Relaxed structures from a DFT study of the etch step (*Ge)2GeCl2 + HCl(g) → (*Ge)GeCl3 + *GeH (HCl breaking the Ge-Ge back bond; once the site has reacted with 1 HCl) on Si0.5Ge0.5(100)-(2×1), with one Cl on each dimer atom

They can include metastable forms, forms that only their symmetry keeps from distorting, and reference structures, such as a clean host or a free molecule. Many lattices were held, and may come from another functional. Learned potentials proposed many of the starting structures, and made any amorphous part.

A slab (10 Cl, 28 Ge, 18 H and 28 Si atoms), relaxed in r2SCAN+rVV10 with the first 32 atoms held:
84
Lattice="11.0667 0 0 0 11.0667 0 0 0 27.5" pbc="T T F"
H 3.596 0.844 6.008
H 9.13 0.837 6.005
H 4.705 1.918 6.013
H 10.255 1.961 6.027
H 0.814 3.578 6.035
H 6.37 3.603 6.013
H 1.926 4.693 6.019
H 7.489 4.716 6.039
H 9.122 6.337 6.039
H 3.593 6.367 6
H 4.722 7.495 6.027
H 10.248 7.492 6.04
H 0.82 9.111 6.042
H 6.348 9.117 6.04
H 1.931 10.231 6.012
H 7.464 10.232 6.009
Ge 2.767 0 6.954
Ge 8.3 0 6.954
Si 0 2.767 6.954
Ge 5.533 2.767 6.954
Ge 2.767 5.533 6.954
Si 8.3 5.533 6.954
Si 0 8.3 6.954
Si 5.533 8.3 6.954
Si 1.383 1.383 8.337
Ge 6.917 1.383 8.337
Si 4.15 4.15 8.337
Ge 9.683 4.15 8.337
Si 1.383 6.917 8.337
Si 6.917 6.917 8.337
Ge 4.15 9.683 8.337
Ge 9.683 9.683 8.337
Si 2.734 2.793 9.661
Si 0.038 5.51 9.698
Ge 5.536 5.533 9.72
Ge 2.749 8.286 9.738
Si 8.269 8.289 9.678
Si 5.552 11.06 9.711
Ge 0.001 0.046 9.767
Ge 8.335 2.739 9.795
Ge 4.128 1.392 11.012
Ge 9.648 6.881 11.014
Si 1.339 4.084 11.086
Si 6.935 4.166 11.073
Si 1.399 9.704 11.074
Ge 6.945 9.692 11.128
Si 9.716 1.397 11.245
Ge 4.159 6.925 11.206
Ge 5.536 2.812 12.415
Si 8.243 5.534 12.417
Ge 11.034 8.33 12.38
Si 2.77 11.063 12.387
Ge 2.676 5.462 12.514
Si 0.045 2.741 12.597
Si 5.564 8.36 12.562
Ge 8.362 11.05 12.665
Si 6.954 6.945 13.815
Si 4.146 9.773 13.804
Si 1.433 1.243 13.882
Ge 6.798 1.397 13.95
Ge 4.109 4.113 13.909
Ge 9.662 4.239 13.877
Ge 1.279 6.91 13.865
Si 9.823 9.63 13.98
H 6.796 4.306 15.047
Ge 2.361 8.748 14.996
Ge 3.25 2.179 15.144
Si 5.755 5.375 15.05
Ge 8.814 7.781 15.124
Si 4.991 0.433 15.159
Si 10.554 6.032 15.174
Si 0.636 10.464 15.151
Ge 8.252 2.822 15.31
Cl 9.699 1.348 16.05
Cl 5.316 5.866 16.965
Cl 2.936 8.183 17.005
Cl 11.038 5.499 17.079
Cl 5.497 10.983 17.067
Cl 2.684 2.697 17.165
Cl 8.249 8.295 17.15
Cl 0.625 10.58 17.208
Cl 7.724 3.479 17.31
H 10.357 2.283 18.354
Cl 10.877 2.647 19.47

A slab (10 Cl, 28 Ge, 18 H and 28 Si atoms), relaxed in r2SCAN+rVV10 with the first 32 atoms held:
84
Lattice="11.0667 0 0 0 11.0667 0 0 0 27.5" pbc="T T F"
H 3.596 0.844 6.008
H 9.13 0.837 6.005
H 4.705 1.918 6.013
H 10.255 1.961 6.027
H 0.814 3.578 6.035
H 6.37 3.603 6.013
H 1.926 4.693 6.019
H 7.489 4.716 6.039
H 9.122 6.337 6.039
H 3.593 6.367 6
H 4.722 7.495 6.027
H 10.248 7.492 6.04
H 0.82 9.111 6.042
H 6.348 9.117 6.04
H 1.931 10.231 6.012
H 7.464 10.232 6.009
Ge 2.767 0 6.954
Ge 8.3 0 6.954
Si 0 2.767 6.954
Ge 5.533 2.767 6.954
Ge 2.767 5.533 6.954
Si 8.3 5.533 6.954
Si 0 8.3 6.954
Si 5.533 8.3 6.954
Si 1.383 1.383 8.337
Ge 6.917 1.383 8.337
Si 4.15 4.15 8.337
Ge 9.683 4.15 8.337
Si 1.383 6.917 8.337
Si 6.917 6.917 8.337
Ge 4.15 9.683 8.337
Ge 9.683 9.683 8.337
Si 2.733 2.794 9.662
Si 0.038 5.509 9.698
Ge 5.534 5.534 9.72
Ge 2.749 8.285 9.739
Si 8.269 8.29 9.677
Si 5.55 11.061 9.711
Ge 0 0.046 9.767
Ge 8.334 2.741 9.794
Ge 4.129 1.396 11.012
Ge 9.65 6.883 11.012
Si 1.337 4.084 11.09
Si 6.934 4.167 11.074
Si 1.398 9.704 11.075
Ge 6.945 9.692 11.126
Si 9.716 1.4 11.244
Ge 4.158 6.925 11.208
Ge 5.541 2.81 12.418
Si 8.241 5.54 12.413
Ge 11.037 8.326 12.383
Si 2.769 11.065 12.385
Ge 2.677 5.459 12.519
Si 0.042 2.741 12.602
Si 5.563 8.362 12.562
Ge 8.362 11.05 12.66
Si 6.954 6.949 13.813
Si 4.147 9.777 13.801
Si 1.432 1.242 13.885
Ge 4.112 4.108 13.913
Ge 9.66 4.251 13.875
Ge 1.283 6.91 13.872
Ge 6.807 1.395 13.951
Si 9.821 9.63 13.976
H 6.804 4.319 15.05
Si 5.755 5.38 15.048
Ge 2.363 8.752 14.998
Ge 3.25 2.175 15.149
Ge 8.815 7.784 15.124
Si 4.997 0.432 15.159
Si 10.554 6.035 15.178
Si 0.631 10.461 15.151
Ge 8.25 2.833 15.31
Cl 9.762 1.417 16.039
Cl 5.319 5.882 16.96
Cl 2.933 8.188 17.009
Cl 11.018 5.484 17.085
Cl 8.25 8.301 17.149
Cl 5.502 10.961 17.062
Cl 2.68 2.686 17.17
Cl 0.595 10.559 17.208
Cl 7.669 3.431 17.312
H 10.423 2.27 18.314
Cl 10.844 2.595 19.484

A slab (10 Cl, 28 Ge, 18 H and 28 Si atoms), relaxed in r2SCAN+rVV10 with the first 32 atoms held:
84
Lattice="11.0667 0 0 0 11.0667 0 0 0 27.5" pbc="T T F"
H 3.596 0.844 6.008
H 9.13 0.837 6.005
H 4.705 1.918 6.013
H 10.255 1.961 6.027
H 0.814 3.578 6.035
H 6.37 3.603 6.013
H 1.926 4.693 6.019
H 7.489 4.716 6.039
H 9.122 6.337 6.039
H 3.593 6.367 6
H 4.722 7.495 6.027
H 10.248 7.492 6.04
H 0.82 9.111 6.042
H 6.348 9.117 6.04
H 1.931 10.231 6.012
H 7.464 10.232 6.009
Ge 2.767 0 6.954
Ge 8.3 0 6.954
Si 0 2.767 6.954
Ge 5.533 2.767 6.954
Ge 2.767 5.533 6.954
Si 8.3 5.533 6.954
Si 0 8.3 6.954
Si 5.533 8.3 6.954
Si 1.383 1.383 8.337
Ge 6.917 1.383 8.337
Si 4.15 4.15 8.337
Ge 9.683 4.15 8.337
Si 1.383 6.917 8.337
Si 6.917 6.917 8.337
Ge 4.15 9.683 8.337
Ge 9.683 9.683 8.337
Si 2.733 2.794 9.663
Si 0.039 5.508 9.699
Ge 5.534 5.535 9.72
Ge 2.749 8.285 9.739
Si 8.27 8.288 9.675
Si 5.549 11.061 9.711
Ge 0 0.046 9.767
Ge 8.333 2.741 9.794
Ge 4.129 1.396 11.015
Ge 9.651 6.883 11.011
Si 1.338 4.082 11.092
Si 6.934 4.168 11.072
Si 1.399 9.705 11.074
Ge 6.943 9.689 11.122
Si 9.717 1.4 11.243
Ge 4.157 6.924 11.208
Si 2.767 -0.001 12.388
Ge 5.544 2.809 12.419
Si 8.241 5.541 12.412
Ge 11.039 8.325 12.379
Ge 2.679 5.457 12.522
Si 0.041 2.74 12.606
Si 5.561 8.362 12.559
Ge 8.364 11.043 12.65
Si 6.953 6.951 13.81
Si 4.145 9.774 13.8
Si 1.429 1.239 13.893
Ge 6.81 1.384 13.943
Ge 4.118 4.107 13.917
Ge 9.656 4.253 13.876
Ge 1.284 6.91 13.871
Si 9.821 9.628 13.969
Ge 2.361 8.753 14.999
Ge 3.254 2.171 15.149
H 6.82 4.326 15.058
Si 5.764 5.379 15.051
Ge 8.811 7.788 15.121
Si 4.999 0.427 15.156
Si 10.55 6.041 15.173
Si 0.624 10.456 15.154
Ge 8.263 2.806 15.3
Cl 9.805 1.454 16.048
Cl 5.334 5.887 16.965
Cl 2.937 8.185 17.008
Cl 11.011 5.504 17.087
Cl 8.25 8.312 17.142
Cl 5.511 10.957 17.056
Cl 2.705 2.683 17.179
Cl 0.558 10.521 17.209
Cl 7.596 3.351 17.311
H 8.258 1.297 18.62
Cl 8.373 0.306 19.43

A slab (10 Cl, 28 Ge, 18 H and 28 Si atoms), relaxed in r2SCAN+rVV10 with the first 32 atoms held:
84
Lattice="11.0667 0 0 0 11.0667 0 0 0 27.5" pbc="T T F"
H 3.596 0.844 6.008
H 9.13 0.837 6.005
H 4.705 1.918 6.013
H 10.255 1.961 6.027
H 0.814 3.578 6.035
H 6.37 3.603 6.013
H 1.926 4.693 6.019
H 7.489 4.716 6.039
H 9.122 6.337 6.039
H 3.593 6.367 6
H 4.722 7.495 6.027
H 10.248 7.492 6.04
H 0.82 9.111 6.042
H 6.348 9.117 6.04
H 1.931 10.231 6.012
H 7.464 10.232 6.009
Ge 2.767 0 6.954
Ge 8.3 0 6.954
Si 0 2.767 6.954
Ge 5.533 2.767 6.954
Ge 2.767 5.533 6.954
Si 8.3 5.533 6.954
Si 0 8.3 6.954
Si 5.533 8.3 6.954
Si 1.383 1.383 8.337
Ge 6.917 1.383 8.337
Si 4.15 4.15 8.337
Ge 9.683 4.15 8.337
Si 1.383 6.917 8.337
Si 6.917 6.917 8.337
Ge 4.15 9.683 8.337
Ge 9.683 9.683 8.337
Si 2.762 2.787 9.671
Si 0.047 5.52 9.695
Ge 5.539 5.518 9.723
Ge 2.745 8.284 9.741
Si 8.252 8.313 9.674
Si 5.548 11.062 9.721
Ge 11.05 0.046 9.756
Ge 8.33 2.731 9.788
Ge 9.654 6.924 10.978
Ge 4.162 1.395 11.062
Si 1.386 4.109 11.07
Si 6.948 4.153 11.081
Si 1.377 9.71 11.057
Si 9.693 1.381 11.24
Ge 4.167 6.921 11.198
Ge 6.913 9.689 11.157
Si 8.27 5.568 12.349
Ge 11.013 8.356 12.386
Si 2.74 11.053 12.37
Si 0.061 2.758 12.497
Ge 5.603 2.801 12.506
Ge 2.727 5.467 12.547
Si 5.538 8.331 12.597
Ge 8.331 11.035 12.705
Ge 9.677 4.214 13.73
Si 1.399 1.29 13.81
Ge 1.251 6.905 13.84
Si 6.955 6.885 13.807
Si 4.032 9.705 13.804
Ge 4.185 4.125 13.965
Si 9.758 9.61 14.023
Ge 6.768 1.296 14.099
H 8.629 3.281 14.336
Ge 3.195 2.208 15.113
Si 10.555 5.952 15.109
Ge 8.819 7.674 15.119
Ge 2.201 8.777 15.052
Si 0.533 10.578 15.106
Si 4.804 0.353 15.168
Si 5.833 5.353 15.17
H 6.903 4.39 15.532
Ge 7.755 1.836 16.317
Cl 9.582 2.83 16.857
Cl 5.061 6.183 16.859
Cl 8.127 10.875 16.946
Cl 0.128 5.602 17.014
Cl 2.602 2.772 17.118
Cl 2.493 8.277 17.139
Cl 4.847 10.725 17.088
Cl 0.396 11.018 17.092
Cl 8.284 7.748 17.224
Cl 6.299 2.683 17.662

A slab (10 Cl, 28 Ge, 18 H and 28 Si atoms), relaxed in r2SCAN+rVV10 with the first 32 atoms held:
84
Lattice="11.0667 0 0 0 11.0667 0 0 0 27.5" pbc="T T F"
H 3.596 0.844 6.008
H 9.13 0.837 6.005
H 4.705 1.918 6.013
H 10.255 1.961 6.027
H 0.814 3.578 6.035
H 6.37 3.603 6.013
H 1.926 4.693 6.019
H 7.489 4.716 6.039
H 9.122 6.337 6.039
H 3.593 6.367 6
H 4.722 7.495 6.027
H 10.248 7.492 6.04
H 0.82 9.111 6.042
H 6.348 9.117 6.04
H 1.931 10.231 6.012
H 7.464 10.232 6.009
Ge 2.767 0 6.954
Ge 8.3 0 6.954
Si 0 2.767 6.954
Ge 5.533 2.767 6.954
Ge 2.767 5.533 6.954
Si 8.3 5.533 6.954
Si 0 8.3 6.954
Si 5.533 8.3 6.954
Si 1.383 1.383 8.337
Ge 6.917 1.383 8.337
Si 4.15 4.15 8.337
Ge 9.683 4.15 8.337
Si 1.383 6.917 8.337
Si 6.917 6.917 8.337
Ge 4.15 9.683 8.337
Ge 9.683 9.683 8.337
Si 2.708 2.808 9.651
Si 0.037 5.509 9.712
Ge 5.55 5.532 9.72
Ge 2.75 8.289 9.742
Si 8.275 8.261 9.69
Si 5.543 11.05 9.709
Ge 0.002 0.062 9.757
Ge 8.343 2.745 9.791
Ge 4.072 1.379 10.966
Si 1.35 4.109 11.117
Si 6.94 4.153 11.079
Ge 9.64 6.84 11.065
Si 1.39 9.722 11.062
Ge 6.933 9.656 11.116
Si 9.745 1.427 11.242
Ge 4.165 6.917 11.197
Ge 5.484 2.78 12.32
Si 2.74 0.015 12.399
Ge 11.035 8.353 12.361
Si 8.236 5.471 12.51
Si 0.075 2.766 12.649
Ge 2.712 5.476 12.552
Si 5.558 8.32 12.577
Ge 8.363 11.048 12.566
Ge 6.819 1.396 13.772
Si 4.158 9.796 13.773
Ge 4.184 4.105 13.904
Si 6.933 6.894 13.865
Ge 1.342 7.011 13.851
Si 9.788 9.674 13.921
Si 1.461 1.296 13.956
Ge 9.764 4.274 14.022
H 7.611 2.531 14.414
Ge 2.356 8.872 15.032
Si 5.094 0.424 15.077
Ge 3.386 2.163 15.149
Ge 8.782 7.847 15.087
Si 0.552 10.527 15.137
Si 5.813 5.297 15.16
Si 10.625 6.231 15.189
H 6.824 4.248 15.419
Ge 9.3 3.111 16.183
Cl 8.514 1.131 16.557
Cl 0.282 2.909 16.817
Cl 5.118 5.98 16.945
Cl 5.506 10.856 16.97
Cl 0.154 6.195 17.141
Cl 8.209 8.361 17.113
Cl 2.89 8.462 17.087
Cl 0.279 10.649 17.157
Cl 3.337 2.631 17.272
Cl 8.343 4.331 17.673

A slab (10 Cl, 28 Ge, 18 H and 28 Si atoms), relaxed in r2SCAN+rVV10 with the first 32 atoms held:
84
Lattice="11.0667 0 0 0 11.0667 0 0 0 27.5" pbc="T T F"
H 3.596 0.844 6.008
H 9.13 0.837 6.006
H 4.704 1.918 6.013
H 10.255 1.961 6.027
H 0.814 3.578 6.035
H 6.37 3.603 6.013
H 1.926 4.693 6.019
H 7.489 4.716 6.039
H 9.122 6.337 6.039
H 3.593 6.368 6
H 4.722 7.494 6.027
H 10.248 7.492 6.04
H 0.82 9.111 6.042
H 6.348 9.117 6.04
H 1.931 10.231 6.012
H 7.464 10.232 6.009
Ge 2.767 0 6.954
Ge 8.3 0 6.954
Si 0 2.767 6.954
Ge 5.533 2.767 6.954
Ge 2.767 5.533 6.954
Si 8.3 5.533 6.954
Si 0 8.3 6.954
Si 5.533 8.3 6.954
Si 1.383 1.383 8.337
Ge 6.917 1.383 8.337
Si 4.15 4.15 8.337
Ge 9.683 4.15 8.337
Si 1.383 6.917 8.337
Si 6.917 6.917 8.337
Ge 4.15 9.683 8.337
Ge 9.683 9.683 8.337
Si 2.762 2.787 9.671
Si 0.047 5.52 9.695
Ge 5.54 5.518 9.724
Ge 2.745 8.285 9.74
Si 8.252 8.312 9.675
Si 5.549 11.062 9.721
Ge 11.048 0.046 9.756
Ge 8.329 2.732 9.789
Ge 9.653 6.922 10.98
Ge 4.164 1.396 11.063
Si 1.387 4.11 11.07
Si 6.947 4.152 11.085
Si 1.376 9.712 11.056
Si 9.692 1.382 11.241
Ge 4.169 6.923 11.197
Ge 6.913 9.689 11.159
Si 8.268 5.567 12.354
Ge 11.012 8.357 12.385
Si 2.74 11.054 12.37
Si 0.061 2.759 12.495
Ge 5.602 2.803 12.513
Ge 2.727 5.473 12.545
Si 5.538 8.332 12.599
Ge 8.329 11.037 12.709
Ge 9.679 4.212 13.733
Si 1.398 1.293 13.808
Ge 1.25 6.909 13.839
Si 6.954 6.886 13.811
Si 4.031 9.708 13.805
Ge 4.182 4.132 13.967
Si 9.757 9.611 14.023
Ge 6.768 1.299 14.108
H 8.639 3.274 14.346
Ge 3.191 2.214 15.115
Si 10.558 5.951 15.109
Ge 8.821 7.673 15.123
Ge 2.198 8.781 15.054
Si 0.531 10.583 15.104
Si 4.8 0.356 15.17
Si 5.831 5.355 15.175
H 6.898 4.39 15.54
Ge 7.738 1.84 16.336
Cl 9.547 2.854 16.892
Cl 5.059 6.19 16.862
Cl 0.137 5.598 17.011
Cl 8.12 10.884 16.971
Cl 2.592 2.777 17.118
Cl 2.484 8.279 17.14
Cl 4.84 10.72 17.088
Cl 0.391 11.032 17.088
Cl 8.291 7.749 17.228
Cl 6.259 2.677 17.661
